DFT-PBEsol run on W2CSi in P-6m2 finished: ρ0λ averaged over transport directions = 15.23 10⁻¹⁶ Ω m², basal-plane resistivity scaling figure of merit (ρ0λ) = 19.23 10⁻¹⁶ Ω m², (ρλ)_c = 10.76 10⁻¹⁶ Ω m², ν (Hill average) = 0.252, polycrystalline P-wave velocity = 6.281 km s⁻¹, polycrystalline transverse sound velocity = 3.615 km s⁻¹
DFT-r2SCAN run on HfWN in P3m1 finished: ρ0λ averaged over transport directions = 12.98 10⁻¹⁶ Ω m², basal-plane resistivity scaling figure of merit (ρ0λ) = 13.33 10⁻¹⁶ Ω m², (ρλ)_c = 12.33 10⁻¹⁶ Ω m², ν (Hill average) = 0.281, polycrystalline P-wave velocity = 5.367 km s⁻¹, polycrystalline transverse sound velocity = 2.963 km s⁻¹
DFT-PBEsol run on AlIrAgCu in P3m1 finished: ρ0λ averaged over transport directions = 9.591 10⁻¹⁶ Ω m², basal-plane resistivity scaling figure of merit (ρ0λ) = 8.839 10⁻¹⁶ Ω m², (ρλ)_c = 11.56 10⁻¹⁶ Ω m², ν (Hill average) = 0.319, polycrystalline P-wave velocity = 4.809 km s⁻¹, polycrystalline transverse sound velocity = 2.480 km s⁻¹
DFT-r2SCAN run on Mo2SbP in P-6m2 finished: ρ0λ averaged over transport directions = 10.93 10⁻¹⁶ Ω m², basal-plane resistivity scaling figure of merit (ρ0λ) = 13.15 10⁻¹⁶ Ω m², (ρλ)_c = 8.171 10⁻¹⁶ Ω m², ν (Hill average) = 0.262, polycrystalline P-wave velocity = 6.184 km s⁻¹, polycrystalline transverse sound velocity = 3.512 km s⁻¹
DFT-r2SCAN run on AgAl3 in I4/mmm finished: ρ0λ averaged over transport directions = 6.749 10⁻¹⁶ Ω m², basal-plane resistivity scaling figure of merit (ρ0λ) = 6.453 10⁻¹⁶ Ω m², (ρλ)_c = 7.432 10⁻¹⁶ Ω m², ν (Hill average) = 0.356, polycrystalline P-wave velocity = 5.306 km s⁻¹, polycrystalline transverse sound velocity = 2.507 km s⁻¹
DFT-PBEsol run on HfNbCN in P3m1 finished: ρ0λ averaged over transport directions = 25.18 10⁻¹⁶ Ω m², basal-plane resistivity scaling figure of merit (ρ0λ) = 36.96 10⁻¹⁶ Ω m², (ρλ)_c = 15.37 10⁻¹⁶ Ω m², ν (Hill average) = 0.260, polycrystalline P-wave velocity = 6.820 km s⁻¹, polycrystalline transverse sound velocity = 3.882 km s⁻¹
DFT-r2SCAN run on ZrMoN2 in P-6m2 finished: ρ0λ averaged over transport directions = 19.61 10⁻¹⁶ Ω m², basal-plane resistivity scaling figure of merit (ρ0λ) = 16.77 10⁻¹⁶ Ω m², (ρλ)_c = 29.64 10⁻¹⁶ Ω m², ν (Hill average) = 0.290, polycrystalline P-wave velocity = 7.711 km s⁻¹, polycrystalline transverse sound velocity = 4.197 km s⁻¹
DFT-PBEsol run on TaGaN2 in P3m1 finished: ρ0λ averaged over transport directions = 13.05 10⁻¹⁶ Ω m², basal-plane resistivity scaling figure of merit (ρ0λ) = 14.62 10⁻¹⁶ Ω m², (ρλ)_c = 10.75 10⁻¹⁶ Ω m², ν (Hill average) = 0.344, polycrystalline P-wave velocity = 5.545 km s⁻¹, polycrystalline transverse sound velocity = 2.701 km s⁻¹